Simulation summary

When calcium iridium gold nitride (Ca2IrAuN) (P4/mmm, no. 123) is calculated with r²SCAN, the DOS at the Fermi level (SOC included) is 0.33 per eV per atom.